La$_2$CoGaO$_6$ in R$\bar{3}$, rhombohedral | r2SCAN+U (remark: without LO-TO splitting) | top zone-centre optical mode: 732 cm-1